DFT results

We ran MACE-MPA-0 (machine-learned potential) on tetragonal LaFeSc2O6 (#121) (remark: not the ground state) and found that its lowest zone-center optical phonon frequency (negative if imaginary) is -238.3 cm-1.
We ran MACE-MPA-0 (machine-learned potential) on tetragonal Ba2ZrSnO6 (#123) and found that its lowest zone-center optical phonon frequency (negative if imaginary) is 72.82 cm-1.
When AlB2N3 (P63mc) is calculated with LDA, the lowest zone-center optical phonon frequency (negative if imaginary) is 122.1 cm-1 and the mean clamped-ion dielectric constant is 4.837.
When wurtzite SiGe (P63mc) (-3% uniaxial strain along [11-20]) is calculated with vdW-DF-C09, the lowest zone-center optical phonon frequency (negative if imaginary) is 60.41 cm-1.
We ran PBE on L10 PtZn and found that its lowest zone-center optical phonon frequency (negative if imaginary) is 147.5 cm-1.
We ran SevenNet-0 (machine-learned potential) on cubic CuBaH3 (#221) and found that its lowest zone-center optical phonon frequency (negative if imaginary) is -718.4 cm-1.
When cubic Cu3In (#221) (on the lattice of Ag3In) is calculated with PBEsol, the lowest zone-center optical phonon frequency (negative if imaginary) is -46.67 cm-1.
We ran LDA on orthorhombic Ga2Al2N3P (#25) and found that its lowest zone-center optical phonon frequency (negative if imaginary) is 114.7 cm-1.
We ran revPBE on K3Sb (P63/mmc) and found that its lowest zone-center optical phonon frequency (negative if imaginary) is 36.06 cm-1.
When Al3SbAs2 (P3m1) is calculated with PBE, the lowest zone-center optical phonon frequency (negative if imaginary) is 53.57 cm-1.
We ran PBEsol on trirutile lithium hexafluorotitanate and found that its lowest zone-center optical phonon frequency (negative if imaginary) is 72.94 cm-1.
When hexagonal Cd2Bi (#191) is calculated with LDA, the lowest zone-center optical phonon frequency (negative if imaginary) is -36.01 cm-1.
When tetragonal ScCuCo2S4 (#123) is calculated with SevenNet-0 (machine-learned potential) (remark: doubtful: it relaxed to a cell whose proportions differ from the given one's by over 8%), the lowest zone-center optical phonon frequency (negative if imaginary) is -117.7 cm-1.
We ran MACE-MPA-0 (machine-learned potential) on monoclinic ordered HfS0.5Se1.5 (#5) and found that its lowest zone-center optical phonon frequency (negative if imaginary) is 32.47 cm-1.
We ran PET-OMat-S (machine-learned potential) on orthorhombic ZnSnPSb (#25) and found that its lowest zone-center optical phonon frequency (negative if imaginary) is 57.80 cm-1.
We ran PBEsol on trigonal ordered In0.5Ga0.5N (#156) (+2.4% shear strain between [0001] and [1-100]) and found that its lowest zone-center optical phonon frequency (negative if imaginary) is 104.9 cm-1.
We ran PBE on Mg2ZrTiO6 (P4/mmm) and found that its lowest zone-center optical phonon frequency (negative if imaginary) is -301.8 cm-1.
We ran PET-MAD-S 1.6 (machine-learned potential) on tetragonal ordered Hf0.5Ti0.5O2 (#119) and found that its lowest zone-center optical phonon frequency (negative if imaginary) is -145.9 cm-1.
When monoclinic Ge4WSiO8 (#10) is calculated with PET-MAD-S 1.6 (machine-learned potential), the lowest zone-center optical phonon frequency (negative if imaginary) is 91.94 cm-1.
We ran PBEsol on beta-trilithium nitride and found that its lowest zone-center optical phonon frequency (negative if imaginary) is 234.4 cm-1.
We ran PET-OMat-S (machine-learned potential) on trigonal NbSiC2 (#156) and found that its lowest zone-center optical phonon frequency (negative if imaginary) is 43.51 cm-1.
When half-Heusler yttrium platinum antimonide is calculated with CHGNet 0.3.0 (machine-learned potential), the lowest zone-center optical phonon frequency (negative if imaginary) is 98.70 cm-1.
We ran PBEsol on hcp Cu (P63/mmc) (at 6 GPa) and found that its lowest zone-center optical phonon frequency (negative if imaginary) is 118.6 cm-1.
We ran PBE+D3(BJ) on trigonal ordered MoS0.5SeTe0.5 (#156) (+6.75% shear strain between [11-20] and [0001]) and found that its lowest zone-center optical phonon frequency (negative if imaginary) is 22.44 cm-1.
We ran PBEsol+D3(BJ) on trigonal MgCdPI (#156) (-0.5% biaxial strain in the (0001) plane) and found that its lowest zone-center optical phonon frequency (negative if imaginary) is 33.70 cm-1.
We ran PET-OMat-S (machine-learned potential) on tetragonal CoTiAl2 (#123) and found that its lowest zone-center optical phonon frequency (negative if imaginary) is 189.5 cm-1.
When orthorhombic Ti3VSi4 (#47) is calculated with PET-OMat-S (machine-learned potential), the lowest zone-center optical phonon frequency (negative if imaginary) is -45.43 cm-1.
When trigonal In4Al2NSb5 (#156) is calculated with SevenNet-0 (machine-learned potential), the lowest zone-center optical phonon frequency (negative if imaginary) is -255.4 cm-1.
When orthorhombic YZnNi4 (#65) is calculated with MACE-MPA-0 (machine-learned potential), the lowest zone-center optical phonon frequency (negative if imaginary) is 95.15 cm-1.
When rhombohedral KLuSTe (#160) (on the lattice of KLaSTe) is calculated with PBE, the lowest zone-center optical phonon frequency (negative if imaginary) is 62.56 cm-1.
When cubic Ba2AgSb (#225) (+1% biaxial strain in the (110) plane) is calculated with LDA, the lowest zone-center optical phonon frequency (negative if imaginary) is 51.41 cm-1.
We ran PET-MAD-S 1.6 (machine-learned potential) on orthorhombic CdGeCS (#25) and found that its lowest zone-center optical phonon frequency (negative if imaginary) is 95.59 cm-1.